DFT results

Ag2CdSiS2Se2 (C2), +0.8% uniaxial strain along [010] | r2SCAN+D3(BJ) | hole mass (harmonic mean over directions) 1.056 m_e
Li<sub>2</sub>GeF<sub>6</sub> (R3, no. 146) | PBEsol | bulk modulus 40 GPa
YGaSnSi (P4/mmm), +2% biaxial strain in the (110) plane | HISS | density of states within about 0.2 eV of the Fermi level 0.303 states/eV per atom | energy relative to the unstrained cell 8.799 meV/atom | mean in-plane stress, positive in tension 3.214 GPa
LiNaSO<sub>4</sub> (I-4, no. 82) | MACE-MPA-0 (machine-learned potential) | lowest optical phonon at the zone centre (negative if imaginary) 106.7 cm⁻¹
F (R-3m, no. 166), at 6 GPa | DD-RSH-CAM | calculated smallest direct gap 11.94 eV
CuSiP<sub>2</sub> (I-42d, no. 122) | r2SCAN-L | density of states within about 0.2 eV of the Fermi level 0.570 states/eV per atom
MnSn<sub>2</sub>O<sub>2</sub>Cl<sub>2</sub> (C2/m, no. 12), parallel spin configuration | r2SCAN+rVV10 | net magnetic moment 0.7 μB per atom
AgP<sub>2</sub>VS<sub>6</sub> (P2/c, no. 13) | r2SCAN+D3(BJ) | net magnetic moment 0.2 μB per atom
Fe3Cu2 (R-3m) | HSE06 (remark: not the ground state) | calculated band gap 0.0 eV
CdZn<sub>4</sub>Se<sub>5</sub> (I4/mmm, no. 139) | r2SCAN | formation energy -0.5 eV per atom
Ta<sub>4</sub>RhIn (I422, no. 97) | r2SCAN | volume 18 Å³ per atom
Co<sub>7</sub>Rh (Imm2, no. 44) | PBEsol (remark: doubtful: the average over energy may be far from the value at the Fermi level itself, and can even change the other way) | density of states within about 0.2 eV of the Fermi level 0.970 states/eV per atom
Al<sub>4</sub>N<sub>3</sub>Sb (P-4m2, no. 115) | PET-OMat-S (machine-learned potential) | volume 14 Å³ per atom
Ag<sub>4</sub>In<sub>3</sub> (I4/mmm, no. 139), at 20 GPa | r2SCAN | change in volume -15.82 %
ZnTe (P6<sub>3</sub>/mmc, no. 194) | LDA | density of states within about 0.2 eV of the Fermi level 0.319 states/eV per atom | mean Fermi velocity 5.194 10⁵ m/s
rock-salt CoO (Fm-3m), -1.6% biaxial strain in the (110) plane | PBEsol+SOC (remark: not the ground state) | density of states within about 0.2 eV of the Fermi level 1.873 states/eV per atom | largest spin moment on one atom 2.375 μB | largest orbital moment on one atom, in size 0.191 μB [experiment: unstrained CoO (NaCl type, Fm-3m): ordered moment = 3.8 μB (for Co, extrapolated to 0 K)]
La<sub>2</sub>PbI<sub>2</sub> (R-3m, no. 166), (001) plane strained biaxially by +0.5% | M05-2X | calculated smallest direct gap 3.097 eV | median energy of the optical transitions 6.113 eV
RbLiCuP (P2<sub>1</sub>/m, no. 11) | PBE0 | calculated smallest direct gap 2.413 eV
Sc6Bi2SbTe3 (C2/m) | HSE06 | calculated band gap 0.0 eV
ScSb<sub>3</sub>Se<sub>4</sub>Te<sub>2</sub>, isolated sheet, uniaxially strained in-plane by +2%, normal to a shortest lattice vector | HSE06 (remark: doubtful) | electron affinity 4.7 eV
Cu2Al5 (R-3m), +1.6% biaxial strain in the (0001) plane | r2SCAN | density of states within about 0.2 eV of the Fermi level 0.341 states/eV per atom | energy relative to the unstrained cell 4.528 meV/atom | mean in-plane stress, positive in tension 2.924 GPa
B<sub>4</sub>N<sub>2</sub>PSb (Cm, no. 8), (100) plane strained biaxially by -2% | HSE06 | calculated band gap 0.0 eV
Hf<sub>2</sub>TiTaO<sub>8</sub> (C2/m, no. 12) | PBEsol | volume 12 Å³ per atom
C<sub>8</sub>H<sub>18</sub>N<sub>2</sub>Te<sub>4</sub> (C2/m, no. 12), at 2 GPa | rVV10 | lowest optical phonon at the zone centre (negative if imaginary) -60.02 cm⁻¹
CuBiO2 (Immm) | PBE0 | calculated band gap 2.3 eV
IrCoCu2Al6 (P-3m1), P-3m1 order with 0% unlike pairs | MACE-MPA-0 (machine-learned potential) | volume 15 Å³ per atom
Co<sub>2</sub>NiAl<sub>2</sub> (R3m, no. 160) | HSE06 | net magnetic moment 0.8 μB per atom
Hf<sub>7</sub>Ru (I4/mmm, no. 139) | r2SCAN | density of states within about 0.2 eV of the Fermi level 1.286 states/eV per atom
B<sub>5</sub>PAs<sub>3</sub>Sb (R3m, no. 160) | PBEsol | formation energy 0.0 eV per atom
Mg<sub>3</sub>La<sub>3</sub>Pt<sub>2</sub>Pd (P-62m, no. 189), (0001) plane strained biaxially by +0.5% | r2SCAN | volume 24 Å³ per atom
MgAg<sub>2</sub>ZrSe<sub>4</sub> (I-4, no. 82), (001) plane strained biaxially by +1.2% | M06-SX | calculated band gap 2.9 eV
Pt<sub>2</sub>Zn<sub>4</sub>AlSi (P-6m2, no. 187) | PET-OMAD-S (machine-learned potential) | bulk modulus 133 GPa